Simulation summary

6R-tantalum disulfide (R3m, No. 160) by r2SCAN (remark: doubtful: it includes the strain energy of another functional's geometry) -> E_form -1.20 eV/atom; vs experiment: TaS2 (phase not stated): formation enthalpy = -354 kJ/mol (298.15 K)
orthorhombic barium chloride (Pnma, No. 62), neutral Cl-site vacancy (12-fold site), 24 atoms per supercell by HSE06@PBE -> calculated largest gap near E_F 4.739 eV, calculated HOMO-LUMO energy gap ΔE_HL 1.042 eV, total magnetization of the cell 1 μB, maximum local spin moment 0.022 μB
Co₂Cu (C2/m, No. 12), (100) face, 9.0 Å thick by LDA -> surface energy γ 3.07 J/m²
In6Se5S (Cm), sheet, 1 layer by PBE+D3(BJ) (remark: doubtful) -> VBM depth below vacuum 6.08 eV
HfMoN₂ (P-6m2, No. 187), (11-20) face, 7.4 Å thick by vdW-DF-C09 -> N(E) within ~0.2 eV of E_F 0.669 states/eV per atom
Mo₄Re (C2/m, No. 12), (100) face, 12.7 Å thick by optB88-vdW -> E_vac − E_F 3.85 eV
LuNiZnIn (F-43m, No. 216), Cu replacing Zn, 1 of 8 replaced by PBEsol -> substitution energy -0.02 eV
HfZrNi₂Al₂ (P-62m, No. 189), neutral Ni-site vacancy (site 3 of 3), 36 atoms per supercell by PBE -> N(E) within ~0.4 eV of E_F 0.540 states/eV per atom